First-principles data

Calculations on the rhombohedral Bi3Se4(0001)/hexagonal MoSe2(0001) contact with r²SCAN+rVV10 with HSE06 band edges (remark: this method failed a lab check: a barrier's change between two metals on one substrate) yield a Schottky barrier Φ_n of 0.821 eV and a Schottky barrier Φ_p of 0.581 eV. With r²SCAN+rVV10, we obtain for orthorhombic AlTaO4(010)/trigonal SiO2(01-11) a shortest film–substrate distance of 1.67 angstrom. With r²SCAN+rVV10, we obtain for P63/mmc Mg(0001) on P63/mmc NbSe2(0001) an interface separation energy of 1.26 J/m^2, a shortest film–substrate distance of 2.57 angstrom and a contact potential of -1.91 eV. With r²SCAN+rVV10, we obtain for P63/mmc Re(10-11) on Pmmn Cu3Al(001) an interface separation energy of 4.34 J/m^2, a shortest film–substrate distance of 2.49 angstrom and a contact potential of 0.622 eV. Calculations on Er3Si5 on InGaP2(110) with r²SCAN with HSE06 band edges (remark: this method failed a lab check: a barrier's change between two contacts on one III–V crystal; this method failed a lab check: a barrier's change between two nitrides or other such compounds on Si or Ge; 4f levels left out) yield a Schottky barrier Φ_n of 0.518 eV and a Schottky barrier Φ_p of 1.22 eV. Calculations on a GaAs0.3125Sb0.6875/Al0.875Ga0.125As0.4375Sb0.5625 heterostructure, strained to GaSb (001) with HSE06+SOC yield a conduction band step from GaAs0.3125Sb0.6875 to Al0.875Ga0.125As0.4375Sb0.5625 of 0.517 eV, a valence band step from Al0.875Ga0.125As0.4375Sb0.5625 to GaAs0.3125Sb0.6875 of 0.455 eV, a calculated E_g(GaAs0.3125Sb0.6875) of 0.300 eV and a calculated E_g(Al0.875Ga0.125As0.4375Sb0.5625) of 1.27 eV. With r²SCAN+rVV10 with HSE06 band edges, we obtain for the tetragonal Ni3P(110)/monoclinic Cu2SnS3(010) contact (remark: this method failed a lab check: a barrier's change between two metals on one substrate) a Schottky barrier Φ_n of -0.00848 eV and a Schottky barrier Φ_p of 0.611 eV. Calculations on the Cu(111)–corundum-type Al2O3(0001) interface with r²SCAN+rVV10 yield an interfacial separation of 2.06 angstrom.